Computed values

## m-HfO2, substitutional chromium impurity at the hafnium site, defect charge -1, electron spin 3/2, point symmetry ~C1
r²SCAN on HSE06 geometries results
combined contribution of all chromium atoms to the net spin magnetisation: 2.85 electrons
combined contribution of all hafnium atoms to the net spin magnetisation: 0.03 electrons
combined contribution of all oxygen atoms to the net spin magnetisation: 0.12 electrons